Q: What does hybrid DFT (HSE06) give for a selenium-for-chlorine substitution in Ag1 Cl6 K1 Os1 [#149] (1 in 18)?
A: The calculated maximum gap around the Fermi energy is 1.333 eV, the calculated energy gap between occupied and unoccupied states is 1.100 eV, the M_tot per cell is 5 Bohr magnetons and the largest atomic spin magnetic moment is 1.370 Bohr magnetons.

Task: estimate the DSH result for Gd substituting for Ca in Ca2Ta2O7 [Fd-3m] (1 in 8) (remark: doubtful: the k-mesh, or the interpolation on it, may be too coarse).
Answer: calculated maximum gap around the Fermi energy 3.928 eV and calculated energy gap between occupied and unoccupied states 0.669 eV